Computed values

Ge1 N2 P1 Ti4 (P-6m2, hexagonal) was studied in PET-OMat-S (machine-learned potential), where its K_0 equals 173 GPa.
Within BEEF-vdW, magnesium hafnium nitride (MgHf3N4) (Pm-3m, cubic) is found to have a K_0 of 244 GPa.
Within LDA, barium strontium niobium oxide (BaSrNb2O6) (Fm-3m, cubic) is found to have a K_0 of 201 GPa.
Within PET-OMat-S (machine-learned potential), the Hf-Cr compound Hf5Cr (Cmmm, orthorhombic) is found to have a K_0 of 103 GPa.
Au6 Cs2 S1 Se3 (Cm, monoclinic) was studied in PBEsol, where its K_0 equals 13 GPa.
Br4 I2 In1 Na1 Sr2 (P1, triclinic) was studied in PBEsol, where its K_0 equals 17 GPa.
Within MACE-MPA-0 (machine-learned potential), Hf2As3S (P4mm) is found to have a K_0 of 117 GPa.
Within PET-OMAD-S (machine-learned potential), K2NaLiZn2Se4 (C222) is found to have a K_0 of 25 GPa.
Cs6 O1 Te2 (P-3m1, trigonal) was studied in MACE-MPA-0 (machine-learned potential), where its K_0 equals 12 GPa.
the Ca-Cu-Ga compound CaCu2Ga3 (P6/mmm, hexagonal) was studied in PBEsol, where its K_0 equals 86 GPa.
strontium hafnium nickel arsenide (SrHfNiAs2) (I-4m2, tetragonal) was studied in PET-OMat-S (machine-learned potential), where its K_0 equals 65 GPa.
lanthanum iridium silicide (LaIrSi) (P4/nmm, tetragonal) was studied in PET-OMat-S (machine-learned potential), where its K_0 equals 77 GPa.
Within rVV10, Hf1 S2 Te2 V1 (P-3m1, trigonal) is found to have a K_0 of 41 GPa.
HfCuGa (P-6m2) was studied in PBEsol, where its K_0 equals 141 GPa.
cesium potassium silver carbide (Cs2KAg3C6) (C2/m, monoclinic) was studied in PBEsol (remark: doubtful: it relaxed to a cell whose proportions differ from the given one's by over 8%), where its K_0 equals 27 GPa.
Within r2SCAN, defect chalcopyrite magnesium gallium selenide is found to have a K_0 of 38 GPa.
ZrCuAg2 (I-4m2) was studied in PET-OMAD-S (machine-learned potential), where its K_0 equals 124 GPa.
Within MACE-MPA-0 (machine-learned potential), the Mo-Ni compound MoNi3 (Pmmm, orthorhombic) is found to have a K_0 of 209 GPa.
Within PET-OMAD-S (machine-learned potential), tantalum zirconium nitride (TaZrN) (P4/nmm, tetragonal) is found to have a K_0 of 159 GPa.
Within PET-OMAD-S (machine-learned potential), iridium (R-3m, rhombohedral) is found to have a K_0 of 370 GPa. Measurements on Ir (fcc, Fm-3m) find a bulk modulus of 355 GPa.
indium manganese magnesium fluoride (In2MnMgF6) (Fm-3m, cubic) was studied in MACE-MPA-0 (machine-learned potential), where its K_0 equals 64 GPa.
Within SevenNet-0 (machine-learned potential), the Y-Sc-Pd-Cu compound YScPdCu (F-43m, cubic) is found to have a K_0 of 84 GPa.
Within PBEsol, Ag2 Ca1 S4 Si1 (I-42m, tetragonal) is found to have a K_0 of 58 GPa.
Within MACE-MPA-0 (machine-learned potential), hafnium niobium nickel silicide (HfNbNiSi3) (Amm2, orthorhombic) is found to have a K_0 of 146 GPa.